[PBEsol on HSE06 geometries] 4H-silicon carbide in P63mc, F incorporated on the C sublattice adjacent to vanadium incorporated on the Si sublattice, 4H polytype, charge +3, spin 1/2, on the quasi-cubic site of C and the quasi-cubic site of Si, about C1 symmetry, nucleus: Si with 4 C at 1.85 to 1.94 Å and 1 V at 2.62 Å, 2.62 Å from the atom with the most spin (remark: the isotropic part lacks core polarization): ²⁹Si Fermi contact term = -34.3 MHz, ²⁹Si anisotropic hyperfine parameter b (with A∥ = a + 2b) = -1.24 MHz